Computed values

The (1 0 0) surface of BaCu2O2 (I4_1/amd) (slab: large) was studied in the study of adsorption in HSE06+D4 (starting from r²SCAN's structures), where its E_ads of CO (HSE06+D4) equals -1.50 eV.
Within the study of adsorption in HSE06+D4 (starting from r²SCAN+rVV10's structures), the (011) surface of PtGe2Si3As2 (P-1) (slab: large) is found to have an E_ads of CO (HSE06+D4) of -1.10 eV.
Within the study of adsorption in HSE06+D4 (starting from r²SCAN's structures), the (11-20) surface of wurtzite BeTe (slab: large) is found to have an E_ads of CO (HSE06+D4) of -0.86 eV.
The (1 1 0) surface of ReI3 (P2_1/m) (slab: large) was studied in the study of adsorption in HSE06+D4 (starting from r²SCAN+rVV10's structures), where its E_ads of CO (HSE06+D4) equals -0.56 eV.